Simulation summary

When t-phase ZrO2 (space group P42/nmc) with 3.12 cation% Mg and 6.25 cation% Nb (stress-free, one quasi-random Zr29Nb2MgO64 cell) is calculated with HSE06 on r²SCAN+rVV10 geometries (remark: not checked against measurements), the HOMO energy relative to the polar Pca2_1 phase, anion-aligned is -0.19 eV and the lowest unoccupied level relative to that of the polar Pca21 phase, aligned at the anions is 0.14 eV.

When monoclinic P21/c ZrO2 co-doped with La (3.12%) and V (3.12%) on the cation sublattice (stress-free, one quasi-random Zr30LaVO64 cell) is calculated with HSE06 on r²SCAN+rVV10 geometries (remark: not checked against measurements), the HOMO energy relative to the polar Pca2_1 phase, anion-aligned is 0.00 eV and the lowest unoccupied level relative to that of the polar Pca21 phase, aligned at the anions is -0.01 eV.

When non-polar orthorhombic (Pbcn) HfO2 with S on 3.12% of the anion sites (stress-free, Hf32O62S2 cell) is calculated with HSE06 on r²SCAN+rVV10 geometries (remark: not checked against measurements), the HOMO energy relative to the polar Pca2_1 phase, anion-aligned is -0.42 eV and the lowest unoccupied level relative to that of the polar Pca21 phase, aligned at the anions is 0.18 eV.

We ran HSE06 on r²SCAN+rVV10 geometries on t-phase HfO2 (space group P42/nmc) with 6.25 cation% Mg and 12.5 cation% Nb (stress-free, one quasi-random Hf26Nb4Mg2O64 cell) (remark: not checked against measurements; the tetragonal cell is distorted, and is tetragonal only on average) and found that its HOMO energy relative to the polar Pca2_1 phase, anion-aligned is -0.26 eV and its lowest unoccupied level relative to that of the polar Pca21 phase, aligned at the anions is -0.11 eV.

We ran HSE06 on r²SCAN+rVV10 geometries on antipolar orthorhombic (Pbca) HfO2 doped with 6.25 cat.% Eu, charge-compensated by oxygen vacancies on 1.56% of the O sites (stress-free, one quasi-random Hf30Eu2O63 cell) (remark: not checked against measurements; 4f levels left out) and found that its HOMO energy relative to the polar Pca2_1 phase, anion-aligned is -0.11 eV and its lowest unoccupied level relative to that of the polar Pca21 phase, aligned at the anions is 0.57 eV.

We ran HSE06 on r²SCAN+rVV10 geometries on antipolar orthorhombic Pbca HfO2 with cation fractions of 3.12% magnesium and 6.25% tantalum (stress-free, one quasi-random Hf29Ta2MgO64 cell) (remark: not checked against measurements) and found that its HOMO energy relative to the polar Pca2_1 phase, anion-aligned is -0.07 eV and its lowest unoccupied level relative to that of the polar Pca21 phase, aligned at the anions is -0.05 eV.

When monoclinic P21/c ZrO2 co-doped with Ba (3.12%) and W (3.12%) on the cation sublattice (stress-free, one quasi-random Zr30BaWO64 cell) is calculated with HSE06 on r²SCAN+rVV10 geometries (remark: not checked against measurements), the HOMO energy relative to the polar Pca2_1 phase, anion-aligned is 0.06 eV and the lowest unoccupied level relative to that of the polar Pca21 phase, aligned at the anions is -0.15 eV.

We ran HSE06 on r²SCAN+rVV10 geometries on antipolar orthorhombic (Pbca) ZrO2 doped with 12.5 cat.% Tm, charge-compensated by oxygen vacancies on 3.12% of the O sites (stress-free, one quasi-random Zr28Tm4O62 cell) (remark: not checked against measurements; 4f levels left out) and found that its HOMO energy relative to the polar Pca2_1 phase, anion-aligned is -0.11 eV and its lowest unoccupied level relative to that of the polar Pca21 phase, aligned at the anions is 0.06 eV.

When P42/nmc-phase HfO2 whose cation sites are 6.25% Ho and whose O sites are 1.56% vacant, the vacancies compensating the dopant (stress-free, one quasi-random Hf30Ho2O63 cell) is calculated with HSE06 on r²SCAN+rVV10 geometries (remark: not checked against measurements; 4f levels left out), the HOMO energy relative to the polar Pca2_1 phase, anion-aligned is -0.10 eV and the lowest unoccupied level relative to that of the polar Pca21 phase, aligned at the anions is 1.06 eV.

We ran HSE06 on r²SCAN+rVV10 geometries on HfO2:Y (monoclinic P21/c, 12.5 cat.% Y, compensating V_O at 3.12% of O sites, dopants sequentially filling adjacent cation planes ⊥ polar-phase c axis) (stress-free, Hf28Y4O62 cell) (remark: not checked against measurements; a more distorted form of the stress-free polar phase is lower) and found that its HOMO energy relative to the polar Pca2_1 phase, anion-aligned is -0.05 eV and its lowest unoccupied level relative to that of the polar Pca21 phase, aligned at the anions is 0.37 eV.

When t-phase HfO2 (space group P42/nmc) with 6.25 cation% Sr and 12.5 cation% Ta (stress-free, one quasi-random Hf26Ta4Sr2O64 cell) is calculated with HSE06 on r²SCAN+rVV10 geometries (remark: not checked against measurements; the tetragonal cell is distorted, and is tetragonal only on average), the HOMO energy relative to the polar Pca2_1 phase, anion-aligned is 0.18 eV and the lowest unoccupied level relative to that of the polar Pca21 phase, aligned at the anions is 0.04 eV.

When non-polar orthorhombic (Pbcn) HfO2 with Y on 12.5% of the cation sites, Ti on 6.25% of the cation sites and compensating vacancies on 3.12% of the O sites (stress-free, one quasi-random Hf26Y4Ti2O62 cell) is calculated with HSE06 on r²SCAN+rVV10 geometries (remark: not checked against measurements; the polar phase is strongly distorted), the HOMO energy relative to the polar Pca2_1 phase, anion-aligned is -0.32 eV and the lowest unoccupied level relative to that of the polar Pca21 phase, aligned at the anions is 0.05 eV.